First-principles data

r2SCAN+rVV10 gives Si2Sb3 (P-3m1) a mass density of 4.75 g/cc, an energy relative to competing phases of 127 meV atom⁻¹, a cohesive energy (E_coh) of 3.48 eV atom⁻¹ and a Fermi-level density of states of 0.04 per eV per atom. r2SCAN+rVV10 predicts that SiTeS4 (P-1) has a mass density of 2.87 g/cc, an energy relative to competing phases of 101 meV atom⁻¹ and a cohesive energy (E_coh) of 3.55 eV atom⁻¹. Measurements on MnFe2O4 (spinel, Fd-3m) find a density of 4.87 g/cm³ (X-ray density). r2SCAN+U predicts that MnFe2O4 (P3m1) has a mass density of 4.68 g/cc and an energy relative to competing phases of 101 meV atom⁻¹. r2SCAN+U predicts that V5LiO7F (R3m) has a mass density of 4.37 g/cc and an energy relative to competing phases of 41 meV atom⁻¹. DFT (r2SCAN) gives LaRhB (C2/m) a mass density of 8.16 g/cc, a cohesive energy (E_coh) of 5.61 eV atom⁻¹ and a Fermi-level density of states of 0.622 per eV per atom. r2SCAN+rVV10 predicts that Ga6S11 (P1) (no spin) has a mass density of 3.40 g/cc and a cohesive energy (E_coh) of 3.75 eV atom⁻¹. DFT (r2SCAN) gives Ga2MgSiAs4 (I-42m) a mass density of 4.42 g/cc, an energy relative to competing phases of 14 meV atom⁻¹ and a cohesive energy (E_coh) of 3.37 eV atom⁻¹. r2SCAN+rVV10 gives the platinum indium telluride Pt2In2Te5 (I4/mmm) a mass density of 8.34 g/cc, an energy relative to competing phases of 332 meV atom⁻¹, a cohesive energy (E_coh) of 3.46 eV atom⁻¹ and a Fermi-level density of states of 0.36 per eV per atom.